Computed values

HCHO adsorbed on the (0001) face of ruthenium with an existing adlayer of 1.9 EtCp/nm², lateral cell area: 1.59 nm² | r2SCAN+rVV10//rev-vdW-DF2 (remark: the same calculation in rev-vdW-DF2 missed its lab check on clean surfaces; the clean surface's cell may differ in width) | shift in adsorption energy vs. the clean surface (positive if weaker): -0.03 eV
gas-phase dissociative ionization e⁻ + LaCl2(NEt2) → LaCl2 + NEt2⁺ (rearranged) + 2 e⁻ | CCSD(T)//ωB97X-D3(BJ) (remark: not checked against measurements) | thermochemical onset at 0 K: 8.96 eV
gaseous AlH(SMe), name: hydrido(methanethiolato)aluminium | binary-encounter-Bethe (BEB) theory on G0W0 levels//ωB97X-D3(BJ) (remark: not checked against measurements) | electron-impact ionization rate constant (Maxwellian EEDF, T$_e$ = 2 eV): 7.3e-16 m³/s | electron-impact ionization rate constant (Maxwellian EEDF, T$_e$ = 3 eV): 4.5e-15 m³/s | electron-impact ionization rate constant (Maxwellian EEDF, T$_e$ = 5 eV): 2.4e-14 m³/s | electron-impact ionization rate constant (Maxwellian EEDF, T$_e$ = 10 eV): 1e-13 m³/s
pristine NiSi(010) in the Pnma setting with b as the smallest lattice parameter, N atom (bonded to 2 C and Ta, and to Si of the surface) of intact adsorbed Ta(NMe2)5, at a coverage of 0.44/nm² | RPBE ΔSCF on r2SCAN+rVV10 geometries (remark: not checked against measurements; the thin slab distorts; the surface is metastable, as it has a lower form; at best metastable, as a reacted form is lower) | core-level N 1s binding-energy shift (relative to N bonded to 2 C and Ta in gaseous Ta(NMe2)5, a mean over 5 such atoms, after adding the adsorbate-free surface's work function): 1.65 eV
N_3≡Sb configuration, Sb substituting for the dangling-bond Si, near the interface of Si$_3$N$_4$ on the polar GaN faces, interface 2 between GaN (N face, (000$\bar{1}$)) and amorphous Si$_3$N$_4$, 5.1 Å into the Si$_3$N$_4$ | HSE06 (remark: one site in one model; a metastable level; involves a charge at which the stack's own anions bond to each other; the carrier is trapped on other atoms nearby; this method missed its lab check) | trap energy E$_T$ − E$_V$ for the +2/+1 transition, with respect to the GaN valence band: 1.18 eV | trap energy E$_T$ − E$_V$ for the +2/0 transition, with respect to the GaN valence band: 1.05 eV
TiAl3 (space group I4/mmm), Os on Ti's site | PBEsol on r2SCAN geometries (remark: not checked against measurements) | solution energy of Os relative to bulk Os and bulk Ti: 0.67 eV
B/P co-doped amorphous silica (3 B and 2 P per 14 Si, Si$_{28}$B$_6$P$_4$O$_{75}$ supercell), reaction B-O + HBr → B-Br + H-O of one molecule with one B-O bond, precursor complex for attack on B bonded to 3 O at one representative 1.35 Å bond, leaving O bonded to 1 B and 1 Si, 142° bond angle at that O | r2SCAN+rVV10 (remark: the glass is a bond-switching model) | distance between the attacked B and the leaving O: 1.35 Å | B–Br distance (attacked atom to the molecule's Br): 4.28 Å | separation of the migrating hydrogen from the molecule-derived bromine: 1.44 Å | r(leaving O···transferred H): 4.18 Å
magnesium oxide MgO, Na-Al pair (Na$_{Mg}$–Al$_{Mg}$), lowest-energy structure taken separately for each charge | DD-r2SCAN (remark: not checked against measurements) | relaxation volume ΔV$_{rel}$ of the 0 charge state: 0.4 Å^3 | lowest (most negative or least positive) strain derivative of the formation energy among defect orientations, (001) biaxial tension, q = 0: -9 meV/% | (dE_f/dε_∥)_max over orientations, (001) biaxial strain, tension positive, q = 0: -2 meV/% | dE_f/dε for uniaxial stress ∥ [110] (ε > 0 in tension, q = 0, min. over orientations): -13 meV/% | strain sensitivity of the defect formation energy under [110] uniaxial tensile stress, signed maximum over orientations (q = 0): 11 meV/%